Simulation summary

crystal	case	method	remark	binding energy Eb of the iridium 4f7/2 level with respect to the Fermi energy after calibration to one experimental line [eV]	Ir 4f7/2 binding energy shift relative to the substrate peak [eV]
Ir(111) with a quarter monolayer of O adsorbed at fcc hollows in a (2×2) pattern	surface Ir atom (bonded to O and 9 Ir, and to C of the adsorbate; 1.1 Å below the adsorbate-free surface's top heavy atom; one of 2 alike) beside intact adsorbed CH2, adsorbed at a surface density of 0.98 × 10¹⁴ per cm²	PBEsol ΔSCF on r2SCAN+rVV10 geometries	partly dissociated, with a bond stretched by over 18%; at best metastable, as a reacted form is lower	60.97	0.17